Computed values

r²SCAN+D3(BJ) gives the cadmium chloride CdCl₂ (space group P3̄m1) (remark: doubtful: two programs disagree under rev-vdW-DF2) a lattice thermal conductivity along the c axis at 300 K of 0.881 W/(m K).
DFT (PBEsol) gives CuAu-ordered GaAlAs2 (space group P-4m2) (remark: doubtful: two programs disagree under PBEsol) a lattice thermal conductivity along the c axis at 300 K of 35.08 W/(m K). Measurements on Al0.5Ga0.5As (alloy, F-43m) find a thermal conductivity of 11 W/(m K) (alloy).